Calculated properties

| Compound | Symmetry | System | Functional | Volume [Å³/atom] |
|---|---|---|---|---|
| Zn₅S₃Te₂ | C2, no. 5 | +2% strain applied along the [010] axis | GGA-PBEsol | 22.5 |